DFT results

SrTiP2O8 (space group C2/c), Ge substituting for P, 1 in 8 by DFT-HSE06 => substitution energy E_sub 5.5 eV
InAl7P4As4 (space group Pm), Si replacing P (site 2 of 4), site fraction 1/16 by DFT-HSE06 (remark: doubtful: it includes the strain energy of another functional's geometry) => substitution energy E_sub 3.0 eV
CdAs2 (space group I4_122), Hf replacing Cd, site fraction 1/8 by DFT-r2SCAN => substitution energy E_sub 0.9 eV
ordered Ge0.75Si0.25 (space group Pmm2), P replacing Ge (next to 4 Ge), site fraction 1/24 by DFT-r2SCAN => substitution energy E_sub 0.6 eV
chalcopyrite CuGaTe2 (space group I-42d), Li substituting for Cu, 1 in 8 by DFT-HSE06 (remark: doubtful: it includes the strain energy of another functional's geometry) => substitution energy E_sub -1.2 eV
Sc3Ni2In4 (space group P-6), Ga substituting for In (11-fold site), 1 in 12 by optPBE-vdW (remark: doubtful: it includes the strain energy of another functional's geometry) => substitution energy E_sub -0.4 eV
rhombohedral Sb, substitutional Li impurity, site fraction 1/32 by DFT-HSE06 => substitution energy E_sub -0.1 eV
Cs2HgSnTe4 (space group I-42m), In replacing Hg, site fraction 1/4 by SevenNet-l3i5 (machine-learned potential) => substitution energy E_sub -0.5 eV
WMo3S2Se6 (space group Pm), Ta replacing Mo (site 2 of 3), site fraction 1/6 by optB86b-vdW (remark: doubtful: it includes the strain energy of another functional's geometry) => substitution energy E_sub -0.2 eV
CuInTe2 (space group I-42d), Fe substituting for In, 1 in 8 by r²SCAN+rVV10 => substitution energy E_sub 1.3 eV
B4P2AsSb (space group Cm), Ge replacing As, site fraction 1/4 by DFT (LDA) (remark: doubtful: it includes the strain energy of another functional's geometry) => substitution energy E_sub 0.8 eV
SrAuSi (space group P-6m2), Ga replacing Si, site fraction 1/8 by MACE-MPA-0 (machine-learned potential) => substitution energy E_sub 0.0 eV
CaYSe2 (space group P4/mmm), Zr substituting for Ca, 1 in 8 by r²SCAN+SOC (remark: doubtful: it includes the strain energy of another functional's geometry) => substitution energy E_sub 2.3 eV
Ga3AlN3P (space group R3m), O replacing N, site fraction 1/12 by DFT-HSE06 (remark: doubtful: it includes the strain energy of another functional's geometry) => substitution energy E_sub -2.4 eV
Hf4ZnN3 (space group P6_3/mmc), Co replacing Zn, site fraction 1/6 by DFT-PBEsol => substitution energy E_sub 0.8 eV
Ag2CuAsO4 (space group P1), Hg replacing Ag (8-fold site), site fraction 1/10 by r²SCAN+D3(BJ) => substitution energy E_sub -0.1 eV